Rb₂UI₂Cl₄ [I4/mmm, #139] by r²SCAN+U -> effective valence band density of states (300 K) 6e+20 cm^-3, separation of the two highest valence bands in the VBM spin channel 0.00 eV, magnitude of the VBM offset between spin channels 0.63 eV
NaPrTe₂ [Fd3̄m, #227] by r²SCAN+rVV10 -> bulk-to-shear modulus ratio 1.62, longitudinal speed of sound 3.37 km s⁻¹, shear-wave speed cs 1.96 km s⁻¹, mean sound velocity vm 2.18 km s⁻¹, Debye temperature 202 K, theoretical minimum κL 0.39 W/mK
CsKSe [Pnma] by r²SCAN+rVV10 -> average volume of cesium atoms by Bader partitioning 41.1 Å^3, average volume of potassium atoms by Bader partitioning 22.4 Å^3, average volume of selenium atoms by Bader partitioning 49.2 Å^3
CaMnN₃ [Cmcm, #63] by r²SCAN -> average volume of calcium atoms by Bader partitioning 13.1 Å^3, average volume of manganese atoms by Bader partitioning 9.5 Å^3, average volume of nitrogen atoms by Bader partitioning 13.5 Å^3
MgZr₃Mn₂ [P4/mmm, #123] by r²SCAN -> shear elastic modulus 42.6 GPa, Young's modulus 107 GPa, Poisson ratio (ν) 0.26, density 5.54 g/cm³, B 73.5 GPa, universal anisotropy factor AU 0.91
Ca₃Bi₂ [P3̄m1, #164] by r²SCAN+rVV10 -> first-order pressure coefficient of the electronic gap -262 meV/GPa, calculated volume deformation potential of the band gap aV 6.50 eV, calculated volume deformation potential of the minimum direct band gap 3.21 eV, B 24.8 GPa
BaY2In2 [P4/mbm] by r²SCAN -> principal component of the electric field gradient at the barium site 14.8 ×10²¹ V/m², EFG asymmetry (Ba) 0.00, Ba quadrupolar coupling constant CQ (absolute value) 84.4 MHz, highest pure quadrupole resonance frequency of barium 42.2 MHz, principal component of the electric field gradient at the yttrium site 4.59 ×10²¹ V/m², EFG asymmetry (Y) 0.65
Mg2ZnGa9 [P4/mmm] by r²SCAN -> enthalpy of formation 0.02 eV/atom
Rb₃SrPu₂O₉ [Cm, #8] by r²SCAN+U -> n(O 2p) per atom summed over filled states 4.7, normalized first moment of the occupied O 2p projected density of states about the VBM -2.43 eV
CH₃Cl₃Sn [Pnma, #62], 119Sn Mössbauer effect by r²SCAN+rVV10 -> isomer shift at Sn nuclei (CaSnO₃ or SnO₂ standard) 1.33 mm/s, Sn quadrupole splitting 2.21 mm/s, principal component of the electric field gradient at the tin site -26.5 ×10²¹ V/m², EFG asymmetry (Sn) 0.18
Sr₃UO₆ [P2₁/c, #14] by r²SCAN -> principal component of the electric field gradient at the uranium site 15.2 ×10²¹ V/m², EFG asymmetry (U) 0.62
Ir₄PdAl₅ [P4/mmm, #123] by r²SCAN -> mean Bader charge on iridium atoms -2.36 e, mean Bader charge on palladium atoms -1.59 e, mean Bader charge on aluminum atoms 2.21 e
C₁₁H₁₁N₉O₃ [P1̄, #2] by r²SCAN+rVV10 -> hole effective mass at 6° from [101̄] 3.5 m_0, hole effective mass mh* at 20° from the b* axis 14 m_0, hole effective mass at 14° from [111] 32 m_0
KAgZrSeS₂ [P2₁/m, #11] by r²SCAN -> mean Bader charge on potassium atoms 0.84 e, mean Bader charge on silver atoms 0.20 e, mean Bader charge on zirconium atoms 2.16 e, mean Bader charge on selenium atoms -0.85 e, mean Bader charge on sulfur atoms -1.17 e
LaScZnGa [F4̄3m, #216] by r²SCAN -> enthalpy of formation -0.46 eV/atom
K₃InU₃S₈ [R3̄m, #166] by r²SCAN+rVV10 -> magnetic moment at the U site 2.30 μB
Ni₆BAs₂ [P6̄2m, #189] by r²SCAN -> elastic constant C11 329 GPa, elastic constant C12 151 GPa, elastic constant C13 167 GPa, elastic constant C33 217 GPa, elastic constant C44 88.1 GPa
Y₂Ir₄GaSi₃ [P4̄m2, #115] by r²SCAN -> reflectance at 450 nm 49 %, reflectance at 550 nm 50 %, reflectance at 633 nm 55 %, reflectance at 650 nm 54 %
YBrCl₂ [C2/m, #12] by r²SCAN+rVV10 shifted to the HSE06 gap -> direct absorption onset at α = 1 μm⁻¹ 5.62 eV, calculated blueshift of the absorption onset from the bandgap 0.29 eV, direct absorption onset at α = 10 μm⁻¹ 5.74 eV, direct contribution to the absorption coefficient at 589 nm 0.00 per μm, limiting efficiency of a 0.5-micrometre-thick solar cell based on the direct absorption spectrum 0.0 %
Sr₂Br₃Cl [C2/m, #12] by r²SCAN+rVV10 -> dNN(Sr–Cl) 2.95 angstrom, dNN(Sr–Br) 3.05 angstrom
LiLaHf₂N₄ [Cmcm, #63] by r²SCAN -> mean Bader charge on lithium atoms 0.83 e, mean Bader charge on lanthanum atoms 1.87 e, mean Bader charge on hafnium atoms 2.37 e, mean Bader charge on nitrogen atoms -1.86 e
RuRhP [Pnma, #62] by r²SCAN -> CIE L* 75, CIELAB a* -1, b* (CIELAB color) -1, CIELAB chroma C* 2
Y₃Pd₄In₇ [C2/m, #12] by r²SCAN -> enthalpy of formation -0.70 eV/atom
Ti₅MoMn₆ [Immm, #71] by r²SCAN -> slope of ln(magnetic moment) vs. ln(volume) 6.00, B 135 GPa